DFT results

When the Ru5Si3(110)/Ge(110) interface is calculated with r²SCAN+rVV10 (remark: this method failed a lab check: work of separation), the ideal work of separation is 3.28 J/m².